First-principles data

Q: What does one-shot HSE06 on r²SCAN+rVV10 orbitals and geometries give for a free-standing HfO₂ slab (parent phase: polar orthorhombic Pca21, orientation: (101), cation layers: 6) (polar axis along c, clean surfaces) (remark: not checked against measurements; it may have no barrier to the lower form; only metastable; the k-mesh can miss a band edge)?
A: The electron affinity E_vac − E_C (bulk E_C, surface with positive bound polarization charge) is 0.29 eV and the electron affinity E_vac − E_C (bulk E_C, surface with negative bound polarization charge) is 2.37 eV.

Task: estimate the one-shot HSE06 on r²SCAN+rVV10 orbitals and geometries result for a free-standing (010) film of 4 cation layers cut from polar orthorhombic (Pca21) ZrO2 (polar axis c, with 2 H2O taken up on each face per 27 Å² cell) (remark: not checked against measurements; it may have no barrier to the lower form; sensitive to the arrangement of H; only metastable; the k-mesh can miss a band edge).
Answer: electron affinity from the bulk CBM, averaged over both surfaces 2.34 eV

Task: estimate the one-shot HSE06 on r²SCAN+rVV10 orbitals and geometries result for an M-phase (P21/c) Hf₀.₅Zr₀.₅O₂ (100) film with 6 layers of metal ions and vacuum on both sides (alternating Hf and Zr planes, +1.5% biaxial strain, clean surfaces) (remark: not checked against measurements; the k-mesh can miss a band edge).
Answer: electron affinity from the bulk CBM, averaged over both surfaces 3.22 eV